The (130) surface of ZnTi6N4 [Cmcm] (ending in half a plane of Zn over 3 Ti) was studied in r²SCAN, where its Δz of surface Zn (positive away from the slab center) equals 0.14 Å.